DFT results

With LAK, we obtain for TaTiIr10 (Pmmm) a calculated VBM–CBM gap of 0.00 eV.